Computed values

According to r²SCAN, BaMgZr2O6 (#121) (remark: doubtful: the cell and its end members may not have kept one structure) has a mixing energy relative to BaZrO3 and MgZrO3 in the I4/mcm structure of -11.10 meV atom⁻¹.